Simulation summary

BiSbSe2Te, sheet; DFT-PBEsol; VBM depth below vacuum: 5.6 eV